Computed values

| Formula | System | Method | IP [eV] | experiment |
|---|---|---|---|---|
| alpha-quartz SiO2(0001) surface | 9.1 Å film | PBEsol+D3 | 8.45 | SiO2 (amorphous): ionisation energy = 9.4 eV |